1. Sc9B (scandium boride) (R-3m, rhombohedral): r2SCAN meta-GGA (remark: the magnetic order is undecided) net magnetization 0.53 Bohr magnetons per atom
2. Ca2ZrS4 (calcium zirconium sulfide) (Pnma, orthorhombic), (110) surface plane: r2SCAN+rVV10 E_surf 0.90 J m⁻²